First-principles data

Q: What does r2SCAN give for Ho5 S7 (space group C2/m, #12)?
A: The electron–phonon mass-enhancement parameter λ is 0.26, the Σλ_ν/λ for the three lowest phonon branches (ν = 1–3) is 8 %, the superconducting T_c without 4f moments is 0.00 K, the superconducting critical temperature T_c in anisotropic theory with 4f magnetism ignored is 0.00 K, the Sommerfeld constant γ including the electron-phonon factor (1 + λ) is 3.9 mJ/(K² mol of formula units) and the N(E_F) for both spins is 0.11 per eV per atom.

Task: estimate the r2SCAN result for NbCoSi (space group Pnma).
Answer: electron–phonon mass-enhancement parameter λ 0.11, Σλ_ν/λ for the three lowest phonon branches (ν = 1–3) 9 %, superconducting transition temperature 0.00 K, anisotropic superconducting transition temperature 0.00 K, Sommerfeld constant γ including the electron-phonon factor (1 + λ) 2.0 mJ/(K² mol of formula units) and N(E_F) for both spins 0.25 per eV per atom

Q: What does PBEsol + SOC give for Ca2Pt4P3 (space group I-4m2)?
A: The electron–phonon mass-enhancement parameter λ is 4.24, the Σλ_ν/λ for the three lowest phonon branches (ν = 1–3) is 86 %, the superconducting transition temperature is 12 K, the anisotropic superconducting transition temperature is 13 K, the McMillan superconducting critical temperature is 7.1 K and the Allen-Dynes superconducting critical temperature is 12 K.

Task: estimate the PBEsol result for MnPt5 (space group Cmmm).
Answer: spin-resolved e-ph coupling parameter λ (minority spin) 0.33 and λ_tr (minority spin) 0.35

Task: estimate the r2SCAN result for C4 Nb1 Ti4 (space group I4/m, #87).
Answer: electron–phonon mass-enhancement parameter λ 0.47, Σλ_ν/λ for the three lowest phonon branches (ν = 1–3) 31 %, superconducting transition temperature 1.7 K, anisotropic superconducting transition temperature 2.1 K, McMillan superconducting critical temperature 2.2 K and Allen-Dynes superconducting critical temperature 2.2 K

Task: estimate the PBEsol + SOC result for HfAu3 (space group Pmmn).
Answer: electron–phonon mass-enhancement parameter λ 0.36, Σλ_ν/λ for the three lowest phonon branches (ν = 1–3) 31 %, superconducting transition temperature 0.00 K, anisotropic superconducting transition temperature 0.00 K, Sommerfeld constant γ including the electron-phonon factor (1 + λ) 5.0 mJ/(K² mol of formula units) and N(E_F) for both spins 0.39 per eV per atom

Task: estimate the r2SCAN result for Ga1 Rh5 Zn4 (space group P4/mmm, #123).
Answer: electron–phonon mass-enhancement parameter λ 0.16, Σλ_ν/λ for the three lowest phonon branches (ν = 1–3) 28 %, superconducting transition temperature 0.00 K, anisotropic superconducting transition temperature 0.00 K, Sommerfeld constant γ including the electron-phonon factor (1 + λ) 10 mJ/(K² mol of formula units) and N(E_F) for both spins 0.38 per eV per atom

Task: estimate the PBEsol + SOC result for Ba1 Ir1 P1 (space group P213, #198).
Answer: electron–phonon mass-enhancement parameter λ 0.37, Σλ_ν/λ for the three lowest phonon branches (ν = 1–3) 15 %, superconducting transition temperature 0.14 K, anisotropic superconducting transition temperature 0.15 K, McMillan superconducting critical temperature 0.17 K and Allen-Dynes superconducting critical temperature 0.18 K